First-principles data

Formula, System, Functional, Remark, "Hill average of the bulk modulus, K_H [GPa]", Shear modulus (Voigt–Reuss–Hill average) [GPa]
polar o-Hf0.5Zr0.5O2 co-doped on the cation sublattice with Zn (6.25%) and W (6.25%), "zero stress, one Hf14Zr14Zn2W2O64 special quasirandom structure (SQS)", DFT-PBEsol, not checked against measurements, 195, 96
"cation–anion codoped Pca2₁ HfO2 (Al on 3.12% of cation sites, H on 1.56% of anion sites)", "zero stress, one Hf31AlO63H special quasirandom structure (SQS)", r2SCAN+rVV10, not checked against measurements, 221, 117
Pca21-phase HfO2 doped with 3.12% La and 3.12% Y (cation-site basis) and containing 1.56% compensating O vacancies (O-site basis), "zero stress, one Hf30LaYO63 special quasirandom structure (SQS)", DFT-r2SCAN, not checked against measurements, 207, 108
polar orthorhombic (Pca21) Hf0.5Zr0.5O2 with Ca on 3.12% of the cation sites and W on 3.12% of the cation sites, "stress-free, one quasi-random Hf15Zr15CaWO64 cell", DFT-r2SCAN, not checked against measurements, 193, 105